Computed values

ωB97M-V/SMD//B3LYP-D4 with no outer waters predicts that [B(C3H3O4)(OH)2(H2O)] in water (tetrahedral, singlet, ligand bound by 1 carboxyl O, protonated at carboxyl O; ligand, in any protonation state: malonate) has a B–O(carboxy) WBI of 0.69, a Wiberg bond index (WBI) between B and the hydroxo ligand of 0.92 and a Wiberg bond order between B and coordinated water of 0.46.